P42/mnm SnO₂ with [Ti_Sn] = 1.7×10²¹ cm⁻³ (6.25% of Sn sites), periodic array of neutral dopants, at the undoped r2SCAN lattice, no spin-orbit coupling by TASK on r²SCAN geometries (remark: not checked against measurements) → mean energy of the third-lowest Ti d level in the conduction band (above the valence band edge) 5.58 eV, bottom of the third-lowest Ti d level in the conduction band (above the valence band edge) 5.15 eV, top of the third-lowest Ti d level in the conduction band (above the valence band edge) 6.30 eV, filling of the third-lowest Ti d level in the conduction band 0.0 %, share on Ti of the third-lowest Ti d level in the conduction band 47 %